Formula; Space group; System; Theory; Remark; Result
cubic cobalt monosilicide; P213; N atoms randomly occupying interstitial sites, concentration of 12.0 per 100 host sites, no thermal vibrations, isotropic average; r2SCAN + Kubo-Greenwood on PBEsol geometries; "not checked against measurements; unreliable and perhaps mostly an artifact, as the method gives even the perfect crystal a sizable resistivity; the host has few or slow carriers, so it may be off severalfold; run without spin, though such a defect may be magnetic; not fully relaxed"; "residual resistivity ρ_0 374 μΩ cm; concentration-normalised residual resistivity of the defects 31 μΩ cm per % of sites"
MoSi2; I4/mmm; antisite disorder, long-range order parameter 0.50, where 1 is ordered and 0 random, atoms at rest, averaged over directions; LDA + Kubo-Greenwood on PBEsol geometries; "not checked against measurements; the true value may be far higher, owing to localization; the host has few or slow carriers, so it may be off severalfold; run without spin, though such a defect may be magnetic; the lattice partly rebuilt itself on relaxing; a cell changed shape, which a film might not allow"; residual resistivity ρ_0 281 μΩ cm
cubic lithium aluminide; Fd-3m; anti-site disordering, LRO parameter 0.00, ordered = 1, random = 0, no phonons, orientation-averaged; LDA + Kubo-Greenwood on PBEsol geometries; "not checked against measurements; a cell changed shape, which a film might not allow"; residual resistivity ρ_0 80.8 μΩ cm
tetragonal titanium aluminide; P4/mmm; O atoms randomly occupying interstitial sites, concentration of 11.8 per 100 host sites, no thermal vibrations, isotropic average; r2SCAN + Kubo-Greenwood on PBEsol geometries; not checked against measurements; "residual resistivity ρ_0 112 μΩ cm; concentration-normalised residual resistivity of the defects 9.5 μΩ cm per % of sites"
cubic copper; Fm-3m; Ru randomly substituted for Cu, concentration of 2.9 per 100 host sites, no thermal vibrations, isotropic average; LDA + Kubo-Greenwood on PBEsol geometries; "not checked against measurements; over 15% unsure, as the sampled cells differ"; "residual resistivity ρ_0 23.3 μΩ cm; concentration-normalised residual resistivity of the defects 8.1 μΩ cm per % of sites"
Ta2N; P-3m1; randomly placed Cl atoms on N sites, 6.1 per 100 lattice sites, or 18% of the N sites, atoms at rest, averaged over directions; LDA + Kubo-Greenwood on PBEsol geometries; "not checked against measurements; many defects may have changed form on relaxing; not fully relaxed"; "residual resistivity ρ_0 103 μΩ cm; concentration-normalised residual resistivity of the defects 17 μΩ cm per % of sites"
hexagonal ruthenium; P63/mmc; O atoms randomly occupying interstitial sites, concentration of 12.0 per 100 host sites, no thermal vibrations, isotropic average; LDA + Kubo-Greenwood on PBEsol geometries; not checked against measurements; "residual resistivity ρ_0 76.3 μΩ cm; concentration-normalised residual resistivity of the defects 6.4 μΩ cm per % of sites"
AuAl2; Fm-3m; antisite disorder, long-range order parameter 0.74, where 1 is ordered and 0 random, atoms at rest, averaged over directions; PBEsol + Kubo-Greenwood; "not checked against measurements; spin-orbit coupling, which is left out, would probably raise it"; residual resistivity ρ_0 27.1 μΩ cm
amorphous solid Ru65Al35; -; simulated melt quench, clamped nuclei; PBEsol + Kubo-Greenwood; "the same calculation in r2SCAN missed its lab check on glasses; a learned potential made the glass"; residual resistivity ρ_0 150 μΩ cm
cubic titanium nitride; Fm-3m; C randomly substituted for N, c = 12.0/100 per lattice site, or 24% relative to N sites only, static ions, directional average; r2SCAN + Kubo-Greenwood on PBEsol geometries; "not checked against measurements; over 15% unsure, as the sampled cells differ"; "residual resistivity ρ_0 7.3 μΩ cm; concentration-normalised residual resistivity of the defects 0.61 μΩ cm per % of sites"
orthorhombic titanium disilicide; Cmcm; Ti lattice sites left vacant at random, c = 12.1/100 per lattice site, or 36% relative to Ti sites only, static ions, directional average; PBEsol + Kubo-Greenwood; "not checked against measurements; a cell changed shape, which a film might not allow"; "residual resistivity ρ_0 152 μΩ cm; concentration-normalised residual resistivity of the defects 13 μΩ cm per % of sites"
cubic tungsten; Im-3m; O atoms randomly occupying interstitial sites, concentration of 12.0 per 100 host sites, no thermal vibrations, isotropic average; PBEsol + Kubo-Greenwood; "not checked against measurements; spin-orbit coupling, which is left out, would probably raise it; not fully relaxed"; "residual resistivity ρ_0 90.6 μΩ cm; concentration-normalised residual resistivity of the defects 7.5 μΩ cm per % of sites"
cubic titanium carbide; Fm-3m; C lattice sites left vacant at random, c = 5.8/100 per lattice site, or 12% relative to C sites only, static ions, directional average; LDA + Kubo-Greenwood on PBEsol geometries; not checked against measurements; "residual resistivity ρ_0 200 μΩ cm; concentration-normalised residual resistivity of the defects 35 μΩ cm per % of sites"
orthorhombic rhodium silicide; Pnma; Rh randomly substituted for Si, c = 3.0/100 per lattice site, or 6% relative to Si sites only, static ions, directional average; r2SCAN + Kubo-Greenwood on PBEsol geometries; "not checked against measurements; the host has few or slow carriers, so it may be off severalfold; a cell changed shape, which a film might not allow"; "residual resistivity ρ_0 228 μΩ cm; concentration-normalised residual resistivity of the defects 76 μΩ cm per % of sites"
cubic AlIr; Pm-3m; Ir lattice sites left vacant at random, c = 6.1/100 per lattice site, or 12% relative to Ir sites only, static ions, directional average; PBEsol + Kubo-Greenwood; "not checked against measurements; over 15% unsure, as the sampled cells differ; spin-orbit coupling, which is left out, would probably raise it"; "residual resistivity ρ_0 75.8 μΩ cm; concentration-normalised residual resistivity of the defects 12 μΩ cm per % of sites"
Al3Lu; Pm-3m; randomly placed Lu vacancies, 5.8 per 100 lattice sites, or 23% of the Lu sites, atoms at rest, averaged over directions; PBEsol + Kubo-Greenwood; not checked against measurements; "residual resistivity ρ_0 53.8 μΩ cm; concentration-normalised residual resistivity of the defects 9.3 μΩ cm per % of sites"